When a two-dimensional structure of monoclinic MnAsSe4 (C2/m) (1 layer) is calculated with rVV10, the average distance from each atom to its closest neighbor is 2.509 Å, the z_max − z_min of the atomic positions is 3.006 Å, the cell parameter a is 3.592 Å and the b is 6.401 Å.
When a (100)-oriented surface of tetragonal CuNi2Hf (I4/mmm) (3.8 Å film) is calculated with r2SCAN meta-GGA, the average distance from each atom to its closest neighbor is 2.451 Å, the distance between the top and bottom atomic planes of the slab is 2.135 Å and the shortest interatomic distance is 2.395 Å.
When the (101) surface of Hg2SiS4 (I-42m) (10.1 Å film) is calculated with HSE06 hybrid DFT, the average distance from each atom to its closest neighbor is 2.207 Å, the distance between the top and bottom atomic planes of the slab is 8.690 Å and the shortest interatomic distance is 2.102 Å.
When a (110)-oriented surface of tetragonal AuCsC2 (P4/mmm) (10.0 Å film) is calculated with HSE06 hybrid DFT, the average distance from each atom to its closest neighbor is 1.970 Å, the distance between the top and bottom atomic planes of the slab is 6.776 Å and the shortest interatomic distance is 1.235 Å.
When a (001)-oriented surface of monoclinic IrFe2 (C2/m) (5.8 Å film) is calculated with r2SCAN meta-GGA, the average distance from each atom to its closest neighbor is 2.498 Å, the distance between the top and bottom atomic planes of the slab is 4.354 Å and the shortest interatomic distance is 2.479 Å.
When a (100)-oriented surface of tetragonal LaSb2 (lanthanum diantimonide) (P4/nmm) (13.6 Å film) is calculated with DFT (PBEsol), the average distance from each atom to its closest neighbor is 3.131 Å, the distance between the top and bottom atomic planes of the slab is 11.61 Å and the shortest interatomic distance is 2.993 Å.
When the (010) surface of Mn6Co5Ga (Cmmm) (12.0 Å film) is calculated with r2SCAN meta-GGA, the average distance from each atom to its closest neighbor is 2.484 Å, the distance between the top and bottom atomic planes of the slab is 10.32 Å and the shortest interatomic distance is 2.456 Å.
When a sheet of Co2AsTe2 (P63/mmc) (2 layers) is calculated with r2SCAN+D3(BJ), the average distance from each atom to its closest neighbor is 2.451 Å, the z_max − z_min of the atomic positions is 13.89 Å and the average interlayer distance d is 8.601 Å.
When a (110)-oriented surface of tetragonal Ir4Mg (I4/m) (17.2 Å film) is calculated with r2SCAN meta-GGA, the average distance from each atom to its closest neighbor is 2.614 Å, the distance between the top and bottom atomic planes of the slab is 15.93 Å and the shortest interatomic distance is 2.548 Å.
When a (100)-oriented surface of orthorhombic SnZr2 (Pnma) (11.8 Å film) is calculated with r2SCAN meta-GGA, the average distance from each atom to its closest neighbor is 2.977 Å, the distance between the top and bottom atomic planes of the slab is 10.38 Å and the shortest interatomic distance is 2.920 Å.
When a (101)-oriented surface of tetragonal In5Rh4Ir (P4/mmm) (12.2 Å film) is calculated with r2SCAN meta-GGA, the average distance from each atom to its closest neighbor is 2.712 Å, the distance between the top and bottom atomic planes of the slab is 11.53 Å and the shortest interatomic distance is 2.619 Å.
When a (100)-oriented surface of tetragonal SnInPd2Sr (P4/nmm) (7.0 Å film) is calculated with DFT (PBEsol), the average distance from each atom to its closest neighbor is 2.749 Å, the distance between the top and bottom atomic planes of the slab is 4.951 Å and the shortest interatomic distance is 2.542 Å.
When the (100) surface of MgGa2GeO6 (C2/c) (8.3 Å film) is calculated with HSE06 hybrid DFT, the average distance from each atom to its closest neighbor is 1.801 Å, the distance between the top and bottom atomic planes of the slab is 7.573 Å and the shortest interatomic distance is 1.731 Å.
We ran DFT (PBEsol) on the (110) surface of Fe2CoNi (Pmmm) (6.1 Å film) and found that its average distance from each atom to its closest neighbor is 2.447 Å, its distance between the top and bottom atomic planes of the slab is 4.023 Å and its shortest interatomic distance is 2.443 Å.
We ran r2SCAN meta-GGA on a (110)-oriented surface of tetragonal CuHfSc2 (P4/mmm) (4.4 Å film) and found that its average distance from each atom to its closest neighbor is 2.650 Å, its distance between the top and bottom atomic planes of the slab is 2.206 Å and its shortest interatomic distance is 2.573 Å.
When a (100)-oriented surface of orthorhombic CoTi (Pnma) (7.8 Å film) is calculated with r2SCAN meta-GGA, the average distance from each atom to its closest neighbor is 2.383 Å, the distance between the top and bottom atomic planes of the slab is 6.834 Å and the shortest interatomic distance is 2.365 Å.
We ran r2SCAN+rVV10 on a two-dimensional structure of rhombohedral SnPbSe2 (R3m) (4 layers) and found that its average distance from each atom to its closest neighbor is 2.827 Å, its z_max − z_min of the atomic positions is 29.25 Å and its average interlayer distance d is 7.984 Å.
We ran r2SCAN meta-GGA on the (001) surface of Ta6W5Ru (Immm) (6.8 Å film) and found that its average distance from each atom to its closest neighbor is 2.738 Å, its distance between the top and bottom atomic planes of the slab is 4.444 Å and its shortest interatomic distance is 2.731 Å.
When the (010) surface of Bi2O3 (Pbcn) (7.8 Å film) is calculated with HSE06 hybrid DFT, the average distance from each atom to its closest neighbor is 2.099 Å, the distance between the top and bottom atomic planes of the slab is 7.608 Å and the shortest interatomic distance is 2.046 Å.
We ran r2SCAN meta-GGA on a (100)-oriented surface of tetragonal NbRuO4 (P-421m) (4.8 Å film) and found that its average distance from each atom to its closest neighbor is 1.859 Å, its distance between the top and bottom atomic planes of the slab is 4.633 Å and its shortest interatomic distance is 1.812 Å.
When a (100)-oriented film of AlBiO3 (about 8 Å thick (on the ordered crystal's own axes), with Y for the outermost Bi) is calculated with DFT (PBEsol), the average distance from each atom to its closest neighbor is 1.963 Å, the z_max − z_min of the atomic positions is 7.238 Å and the nearest-neighbor distance between a substituted site and the rest of the film is 2.235 Å.
We ran DFT (PBEsol) on a (100)-oriented film of ZnCoIr2 (about 9 Å thick, with Mn for the outermost Co) (remark: doubtful) and found that its average distance from each atom to its closest neighbor is 2.572 Å, its z_max − z_min of the atomic positions is 7.659 Å and its nearest-neighbor distance between a substituted site and the rest of the film is 2.558 Å.
When a (110)-oriented surface of tetragonal AlN (aluminium nitride) (P42/mnm) (5.6 Å film) is calculated with HSE06 hybrid DFT, the average distance from each atom to its closest neighbor is 1.775 Å, the distance between the top and bottom atomic planes of the slab is 3.584 Å and the shortest interatomic distance is 1.744 Å.
When a (11-20)-oriented surface of trigonal Y2CF2 (P-3m1) (7.3 Å film) is calculated with HSE06 hybrid DFT, the average distance from each atom to its closest neighbor is 2.267 Å, the distance between the top and bottom atomic planes of the slab is 5.562 Å and the shortest interatomic distance is 2.207 Å.
When a (100)-oriented surface of tetragonal In2PtSc (I4/mmm) (6.7 Å film) is calculated with r2SCAN meta-GGA, the average distance from each atom to its closest neighbor is 2.861 Å, the distance between the top and bottom atomic planes of the slab is 4.960 Å and the shortest interatomic distance is 2.673 Å.
We ran DFT (PBEsol) on a (100)-oriented film of IrO2 (iridium dioxide) (about 9 Å thick, with Se for the outermost O) and found that its average distance from each atom to its closest neighbor is 2.017 Å, its z_max − z_min of the atomic positions is 9.761 Å and its nearest-neighbor distance between a substituted site and the rest of the film is 2.295 Å.
When the (010) surface of GeSiC (Cm) (5.0 Å film) is calculated with r2SCAN meta-GGA, the average distance from each atom to its closest neighbor is 1.764 Å, the distance between the top and bottom atomic planes of the slab is 3.619 Å and the shortest interatomic distance is 1.354 Å.
We ran DFT (PBEsol) on a (110)-oriented surface of tetragonal PtCoFe (I4mm) (3.8 Å film) and found that its average distance from each atom to its closest neighbor is 2.382 Å, its distance between the top and bottom atomic planes of the slab is 1.902 Å and its shortest interatomic distance is 2.308 Å.
When a (100)-oriented surface of orthorhombic CuAsTe3 (Cmc21) (8.5 Å film) is calculated with r2SCAN meta-GGA, the average distance from each atom to its closest neighbor is 2.616 Å, the distance between the top and bottom atomic planes of the slab is 7.457 Å and the shortest interatomic distance is 2.518 Å.
We ran r2SCAN meta-GGA on a (110)-oriented surface of tetragonal Ni2MnSc3 (P4/mmm) (8.8 Å film) and found that its average distance from each atom to its closest neighbor is 2.613 Å, its distance between the top and bottom atomic planes of the slab is 6.821 Å and its shortest interatomic distance is 2.526 Å.
When a (110)-oriented surface of cubic InCoIrHf (F-43m) (9.0 Å film) is calculated with DFT (PBEsol), the average distance from each atom to its closest neighbor is 2.603 Å, the distance between the top and bottom atomic planes of the slab is 7.361 Å and the shortest interatomic distance is 2.514 Å.
We ran DFT (PBEsol) on the (100) surface of Nb5Fe (Cmmm) (9.1 Å film) and found that its average distance from each atom to its closest neighbor is 2.665 Å, its distance between the top and bottom atomic planes of the slab is 6.941 Å and its shortest interatomic distance is 2.567 Å.